formula & symmetry & system & method & remark & result \\
\hline
(001)-oriented Y$_4$Pd$_3$Si surface & Pmm2 & Y-terminated, with Si beneath & r2SCAN meta-GGA & - & electron work function 2.95 eV \\
Hf$_3$Al$_3$C$_5$ & P6$_3$/mmc & isolated Mo solute atom & r2SCAN meta-GGA & it replaces Hf; with a chemical potential of -2.23 eV for the replaced atom & solution energy E$_{sol}$ (elemental solute reference) 0.24 eV \\
(10-116)-oriented Cd$_4$Te$_3$Se surface & R3m & Cd$_4$Te$_3$Se-terminated, with Cd$_4$Te$_3$Se beneath, from the bulk band edges & r2SCAN+rVV10 & - & CBM depth below vacuum 4.71 eV \\
Be2TeSe & I-42d & As on Se's site & r2SCAN with HSE06 band edges & - & PL band width W(300 K) for electron capture by the 0 state 0.28 eV \\
(010)-oriented LaRhGe$_2$ surface & Cmcm & Ge-terminated, with La beneath & r2SCAN meta-GGA & - & electron work function 4.42 eV \\
(112)-oriented Ni$_4$FeS$_4$ surface & I-42m & terminated by 4 Ni, with 4 S beneath & r2SCAN meta-GGA & - & electron work function 5.18 eV \\
(100)-oriented Ba$_4$In$_2$Te$_2$S$_5$ surface & P4/mbm & Te-terminated, with BaS$_2$ beneath, from the bulk band edges & r2SCAN+rVV10 & - & CBM depth below vacuum 2.70 eV \\
beta-Si$_3$N$_4$ & P6$_3$/m & Si vacancy & HSE06 hybrid DFT & v_Si can rearrange into a lower defect; shallow levels aren't counted & most positive stable net charge 0 e \\